Compound	Space group	Method	Result
cubic barium neodymium niobate	Fm3̄m	DFT-r2SCAN	highest O NQR frequency 0.364 MHz
cubic TaIrSr₂O₆	Fm3̄m	DFT-r2SCAN	highest O NQR frequency 1.35 MHz
cubic barium magnesium rhenium oxide	Fm3̄m	DFT-r2SCAN	highest O NQR frequency 0.578 MHz
cubic CaSr₄B₃N₆	Im3̄m	DFT-r2SCAN	highest N NQR frequency 0.331 MHz
Fr2MnCl6	Fm-3m	r²SCAN+U+rVV10	highest Cl NQR frequency 19.7 MHz
cubic ReErSr₂O₆	Fm3̄m	DFT-r2SCAN	highest O NQR frequency 0.239 MHz
cubic Zn₆PtPdBa₂	Fm3̄m	DFT-r2SCAN	highest Zn NQR frequency 12.4 MHz
cubic SnScBa₂O₆	Fm3̄m	DFT-r2SCAN	highest O NQR frequency 0.547 MHz
tetragonal GaZn₂RhSr	P4/mmm	DFT-r2SCAN	highest Zn NQR frequency 12.1 MHz; EFG tensor eigenvalue Vzz for Ga -19.7 ×10²¹ V/m²; (Vxx − Vyy)/Vzz at the Ga site 0.00; unsigned quadrupole coupling constant (QCC) of Ga 81.3 MHz; highest Ga NQR frequency 40.6 MHz
A-site-ordered perovskite Mn₄Cu₃PrO₁₂	-	r²SCAN+U	highest O NQR frequency 1.42 MHz
cubic IrNaRb₂H₆	Fm3̄m	DFT-r2SCAN	highest H NQR frequency 0.065 MHz
cubic TlLiFr₂Br₆	Fm3̄m	r²SCAN+rVV10	highest Br NQR frequency 118 MHz
cubic IrRaNaH₆	F4̄3m	DFT-r2SCAN	highest H NQR frequency 0.064 MHz
rhombohedral Li₂RbSbI₆	R3̄	r²SCAN+rVV10	highest I NQR frequency 170 MHz
rhombohedral InLi₂SbBr₆	R3̄	r²SCAN+rVV10	highest Br NQR frequency 81.1 MHz
ScTiCoRu	P4mm	DFT-r2SCAN	highest Ru NQR frequency 8.91 MHz
cubic barium calcium tungstate	Fm3̄m	DFT-r2SCAN	highest O NQR frequency 0.064 MHz
cubic AmCrBa₂O₆	Fm3̄m	r²SCAN+U	highest O NQR frequency 1.09 MHz
cubic LaLiRb₂Cl₆	Fm3̄m	r²SCAN+rVV10	highest Cl NQR frequency 1.62 MHz
cubic IrScRa₂O₆	Fm3̄m	DFT-r2SCAN	highest O NQR frequency 1.62 MHz
cubic NpMgK₂O₆	Fm3̄m	DFT-r2SCAN	highest O NQR frequency 0.724 MHz
rhombohedral TlLi₂SbCl₆	R3̄	r²SCAN+rVV10	highest Sb NQR frequency 6.13 MHz; EFG tensor eigenvalue Vzz for Cl 9.10 ×10²¹ V/m²; (Vxx − Vyy)/Vzz at the Cl site 0.17; unsigned quadrupole coupling constant (QCC) of Cl 18.0 MHz; highest Cl NQR frequency 9.03 MHz
trigonal Mg₂YAs₂	P3̄m1	DFT-r2SCAN	highest As NQR frequency 0.466 MHz
cubic BiBa₂SbO₆	Fm3̄m	DFT-r2SCAN	highest O NQR frequency 1.64 MHz
Fr2KYI6	Fm-3m	r²SCAN+rVV10	highest I NQR frequency 55.3 MHz
Ba2SrWO6	Fm-3m	DFT-r2SCAN	highest O NQR frequency 0.205 MHz
cubic Co₄Ag₃SrO₁₂	Im3̄	r²SCAN+U	highest Co NQR frequency 22.8 MHz; EFG tensor eigenvalue Vzz for O -13.5 ×10²¹ V/m²; (Vxx − Vyy)/Vzz at the O site 0.13; unsigned quadrupole coupling constant (QCC) of O 8.37 MHz; highest O NQR frequency 2.50 MHz
cubic MgSr₂SbO₆	Fm3̄m	DFT-r2SCAN	highest O NQR frequency 0.778 MHz